Computed values

At the RPBE level, the C interstitial in Ge (at the measured lattice, charge 0, Cs symmetry, local vibrational mode: the 2nd highest of 3) (remark: the ground state's spin is unsure) shows a harmonic frequency calculated in the 64-atom host supercell with one k-point of 735 cm⁻¹.

At the HSE06 ΔSCF on r2SCAN geometries level, substitutional Ge on the Si site paired with substitutional P on the Si site in β-N₄Si₃ (charge +1, atom: Ge with 4 N at 1.81 to 1.88 Å, part of the defect) (remark: such values missed their lab check) shows a Ge 2p XPS chemical shift vs. Ge on the Si site (q = 0) of 0.69 eV.

According to r2SCAN with spin–orbit coupling, tetragonal LuZn₁₂ in I4/mmm (r²SCAN geometry) has a G/A (ballistic) across (001) of 0.598 ×10¹⁵ S/m², a G/A (ballistic) across (100) of 0.393 ×10¹⁵ S/m², a G/A (ballistic) across (110) of 0.412 ×10¹⁵ S/m², a G/A (ballistic) across (101) of 0.556 ×10¹⁵ S/m² and a G/A (ballistic) across (111) of 0.529 ×10¹⁵ S/m².

According to r²SCAN, a Zn atom (bonded to 4 O; 3.66 Å from the defect) at interstitial H (charge -1; as H on metal; nearest metals Zn at 1.7 Å, In at 2.0 Å, Ga at 2.4 Å, Zn at 3.0 Å and Ga at 3.1 Å) in amorphous InGaZnO4 (cooled at 3 K/ps) (remark: such values missed their lab check; a learned potential made the glass; usually not the lowest form at this charge) has a ⁶⁷Zn NMR quadrupolar coupling parameter C_Q of 27.1 MHz and an asymmetry parameter of the nuclear quadrupole interaction of 0.45.

At the r²SCAN level, an O atom (bonded to 2 In and 1 Zn at 1.99 to 2.16 Å) in amorphous mixed oxide of indium, gallium and zinc in the atomic proportions 5:1:6 (undefected host, quenched structure no. 2) (remark: such values missed their lab check; a learned potential made the glass) shows a ¹⁷O C_Q of 4.49 MHz and an asymmetry parameter of the nuclear quadrupole interaction of 0.43.

According to LAK on r2SCAN geometries, an In atom (neighbours O at 2.11, 2.12, 2.14, 2.21, 2.31 and 2.40 Å; nearest metal Ga at 2.94 Å; 2.97 Å from the defect) at interstitial H (charge 0; as H on metal; nearest metals Zn at 1.9 Å, Zn at 1.9 Å, In at 2.8 Å, In at 3.0 Å and Ga at 3.2 Å) in amorphous mixed oxide of indium, gallium and zinc in the atomic proportions 2:3:1 (remark: a learned potential made the glass; the isotropic part lacks core polarization; this form is never the stable one in HSE06) has an isotropic ¹¹⁵In HFCC of -37.1 MHz, a weakest principal hyperfine coupling to the indium-115 nucleus of -36.0 MHz, a principal value of A(¹¹⁵In) with the second-largest magnitude of -37.5 MHz and a ¹¹⁵In hyperfine interaction along the principal axis of strongest coupling of -37.9 MHz.

According to r2SCAN+rVV10, tetraisopropoxohafnium adsorbed on (3 NH₂ + 1 NH₃) per 4 top Al atoms on AlN(0001) (cell footprint 1.00 nm²) (remark: crowded by its periodic images; the polar slab has an unscreened field) has a minimum Hf(molecule)–N(surface) distance of 2.56 Å, a minimum O(molecule)–H(surface) distance of 2.09 Å and a net Bader charge of the adsorbed molecule of -0.05 e.

At the r²SCAN level, the recoil ejection of HfF from the surface of initially bare monoclinic HfO2(-111), then modified (O replaced by 2 F: 0.8 per nm²) (kick along the outward normal to the group HfF as a whole with ligands that it shared with its neighbours, which has 5 Hf-O, 1 Hf-F and 1 F-Hf bonds to the surface and whose Hf lies 1.23 Å below the highest atom, 1.31 nm² cell at 0 K) (remark: not checked against measurements) shows a ΔE for removal of neutral HfF to infinity (all atoms frozen) of 21.86 eV.